Simulation summary

We ran r2SCAN on the (1 0 0) surface plane of yttrium rhodium germanide (YRhGe) (Pnma) (terminated by half a plane of Y, with Rh beneath) and found that its surface energy is 1.65 J/m2.
When Naᵢ in diamond-cubic germanium (Fd-3m) is calculated with DD-RSH-CAM, the E(0/1+) - E_VBM is 0.69 eV and the E_CBM - E(0/1+) is 0.00 eV.